{"compound": "La2Ni9Zn8", "space_group": "R-3m", "method": "r2SCAN", "density [g/cm³]": 8.25, "cohesive energy [eV/atom]": 3.48, "states at Fermi level [per eV per atom]": 0.58}
{"compound": "triclinic NaSiO₂(OH)", "space_group": "P1", "method": "optB86b-vdW", "density [g/cm³]": 2.37}
{"compound": "orthorhombic K₂SbF₅", "space_group": "Cmcm", "method": "r²SCAN+rVV10", "density [g/cm³]": 3.77, "energy above competing phases [meV/atom]": -47, "cohesive energy [eV/atom]": 4.00}
{"compound": "rhombohedral MnFe₄CoSi₂", "space_group": "R3m", "method": "r2SCAN", "density [g/cm³]": 7.37, "energy above competing phases [meV/atom]": 55, "cohesive energy [eV/atom]": 4.74, "states at Fermi level [per eV per atom]": 0.56}
{"compound": "tetragonal CeMgCoIn₄", "space_group": "P4/mmm", "method": "r2SCAN", "density [g/cm³]": 7.07, "energy above competing phases [meV/atom]": 67, "cohesive energy [eV/atom]": 3.14, "states at Fermi level [per eV per atom]": 0.40}
{"compound": "Ca2C2S", "space_group": "P4/nmm", "method": "r2SCAN", "density [g/cm³]": 2.39, "energy above competing phases [meV/atom]": 70, "cohesive energy [eV/atom]": 5.52}
{"compound": "LaTiTaO6", "space_group": "C2", "method": "r2SCAN", "density [g/cm³]": 6.66, "energy above competing phases [meV/atom]": 23, "cohesive energy [eV/atom]": 7.19}
{"compound": "tetragonal ZrIn₃", "space_group": "I4/mmm", "method": "PBE", "density [g/cm³]": 7.91, "energy above competing phases [meV/atom]": -3, "cohesive energy [eV/atom]": 3.51, "states at Fermi level [per eV per atom]": 0.36}
{"compound": "rhombohedral Pd₃Pb₂Te₂", "space_group": "R3̄m", "method": "r2SCAN", "density [g/cm³]": 9.91, "energy above competing phases [meV/atom]": 28, "cohesive energy [eV/atom]": 3.59, "states at Fermi level [per eV per atom]": 0.53, "experiment": "Pd3Pb2Te2 (pašavaite, Pmmn): density 9.9 g/cm³ (directly measured, synthetic)"}
{"compound": "hexagonal KNi₂In₉", "space_group": "P6/mmm", "method": "PBE", "density [g/cm³]": 6.57, "energy above competing phases [meV/atom]": 6, "cohesive energy [eV/atom]": 2.73, "states at Fermi level [per eV per atom]": 0.327}
{"compound": "LiHgO", "space_group": "R-3m", "method": "r2SCAN", "density [g/cm³]": 8.32, "cohesive energy [eV/atom]": 2.79}
{"compound": "monoclinic CoB₂O₃F₂", "space_group": "Cm", "method": "r²SCAN+U", "density [g/cm³]": 3.54, "energy above competing phases [meV/atom]": 9}